Calculated properties

BONH2 (P2_1/m) | HSE06+D3 | theoretical energy band gap 6.06 eV